First-principles data

- Na3As-type trisodium antimonide, on the lattice of Na3Bi: PBE theoretical smallest direct gap 0.258 eV; vs lab value: Na3Sb (hexagonal, P63/mmc): band gap = 1.1 eV (n-type photocathode)
- cubic SrZrO3 (Pm-3m): PBE theoretical smallest direct gap 3.641 eV